First-principles data

- rhombohedral ordered LiCa2Hg0.5Cd0.5 (#166): GGA-PBE cell volume per atom 27.4 Å³/atom
- trigonal Ge2PbC3 (#156), -2.25% axial strain in the [0001] direction: GGA-PBEsol electronic DOS in a window of about ±0.2 eV centered on the Fermi energy 0.135 states/eV per atom, E_strain 6.237 meV/atom, uniaxial tensile stress (negative in compression) -6.060 GPa